vdW-DF-cx predicts that Rb2Na2Cd2Te3Se in Pm (remark: doubtful: the cell and its end members may not have kept one structure) has an enthalpy of mixing ΔH_mix from the P2/m end members RbNaCdTe₂ and RbNaCdSe₂ of 4.350 meV per atom.